Simulation summary

GGA-PBEsol run on orthorhombic Al5Ga (space group Cmmm, orthorhombic) (remark: without LO-TO splitting) finished: highest zone-center phonon = 313 cm⁻¹
HSE run on rhombohedral Al3Ca2Mg (space group R-3m, rhombohedral) (remark: without LO-TO splitting) finished: highest zone-center phonon = 347 cm⁻¹
r²SCAN run on monoclinic C4Nb2TiW (space group Cm, monoclinic) finished: density of states within about 0.2 eV of the Fermi level = 0.692 states/eV per atom
r²SCAN run on tetragonal Br4CrRb2 (space group I4/mmm, tetragonal), on the lattice of Rb2CrCl4 finished: lowest optical phonon at the zone centre (negative if imaginary) = 54.94 cm⁻¹
HSE run on tetragonal RuW (space group P4/nmm, tetragonal) finished: volume = 14.7 Å³ per atom
SevenNet-l3i5 (machine-learned potential) run on trigonal B2GaP2Sb (space group P3m1, trigonal) finished: lowest optical phonon at the zone centre (negative if imaginary) = 93.20 cm⁻¹
HSE run on ScV2N2 (space group Immm) finished: density of states within about 0.2 eV of the Fermi level = 0.322 states/eV per atom
v2-sregTM run on hexagonal InMg6Sn (space group P-6m2, hexagonal) finished: density of states within about 0.2 eV of the Fermi level = 0.375 states/eV per atom
HSE run on monoclinic O4TeZn (space group P2/c, monoclinic) finished: volume = 11.2 Å³ per atom
vdW-DF2 run on monoclinic AuPS2 (space group Pm, monoclinic), +2% biaxial strain in the (100) plane, other dimensions held finished: energy relative to the unstrained cell = 6.102 meV/atom, mean in-plane stress, positive in tension = 1.938 GPa
GGA-PBEsol run on tetragonal AgIn4LaMg (space group P4/mmm, tetragonal) finished: density of states within about 0.2 eV of the Fermi level = 0.438 states/eV per atom
LDA run on rock-salt SnTe (space group Fm-3m, cubic), -1.5% uniaxial strain along [001] finished: lowest optical phonon at the zone centre (negative if imaginary) = 27.57 cm⁻¹
r²SCAN run on tetragonal Ni8Sn (space group I4/mmm, tetragonal) finished: density = 9.486 g/cm³, mean distance to the nearest neighbour = 2.437 Å, lattice constant a = 7.572 Å, lattice constant c = 3.592 Å, mean distance from the Ni site to its 12 nearest neighbours = 2.523 Å
r²SCAN run on orthorhombic LaMgNO (space group Pmc21, orthorhombic) finished: volume = 16.4 Å³ per atom
HSE run on Ba3Sc4O9 (space group R-3) finished: formation energy = -3.37 eV per atom
BLYP+U run on BeZn2Se3 (space group Imm2) finished: static dielectric constant = 10.4